First-principles data

With GGA-PBEsol, we obtain for Ni5PtRh2 [I4/mmm, tetragonal] (remark: doubtful: the cell and its end members may not have kept one structure) an excess enthalpy over a mechanical mixture of Pm-3m Ni3Rh and Pm-3m Pt3Rh of -8.167 meV/atom.